Simulation summary

hydroxylated α-cristobalite SiO2(101) with 4.9 single silanols per nm², reaction Hf-O-H* + HfCl4 → Hf-O-HfCl3* + HCl (next cycle's ligand exchange; following O-H* + HfCl4 → O-HfCl3* + HCl and then O-HfCl3* + H2O → O-HfCl2(OH)* + HCl and then O-HfCl2(OH)* + H2O → O-HfCl(OH)2* + HCl and then O-HfCl(OH)2* + H2O → O-Hf(OH)3* + HCl; the grafted Hf is bonded to one O and one OH of the surface), A = 1.63 nm² per surface cell by ωB97M-V//r²SCAN+rVV10 (remark: r2SCAN+rVV10 missed its lab check on barriers; a lower path may exist) → surface reaction barrier from the adsorbed reactant, E_act 1.39 eV, ETS − E(separated reactants) -0.75 eV, energy barrier of the reverse surface reaction, from adsorbed products 0.16 eV, overall energy barrier including desorption (largest rise from any state to a later one) 1.39 eV
Cl-terminated Si(111) (one Cl per surface Si atom), etch step (*Si)3SiCl + MeOH(g) → (*Si)3Si(OCH3) + HCl(g) (MeOH replacing Cl), simulation cell of 1.15 nm² by HSE06-D3(BJ)//r²SCAN+rVV10 with a CCSD(T) cluster correction (remark: r2SCAN+rVV10 missed its lab check on barriers) → E(TS) − E(adsorbed reactants) 1.80 eV, energy of the transition state with respect to the infinitely separated reactants 1.61 eV, backward activation energy Ea,b (adsorbed products as reference) 1.75 eV, overall energy barrier (largest increase from any state to a subsequent one, including desorption) 1.80 eV
(0001)-oriented β-Si3N4 covered by NH2 and NH species at respective areal densities of 6.0 and 6.0 per nm², etch step (*N)2SiF2 + H2S(g) → (*N)SiF2(SH) + *NH (H2S breaking the Si-N back bond; once the site has reacted with 1 HF; the site also has a dative bond to *NH2), simulation cell of 1.50 nm² by rev-vdW-DF2//r²SCAN+rVV10 (remark: r2SCAN+rVV10 missed its lab check on barriers) → E(TS) − E(adsorbed reactants) 2.80 eV, energy of the transition state with respect to the infinitely separated reactants 2.42 eV, activation energy of the reverse reaction 2.34 eV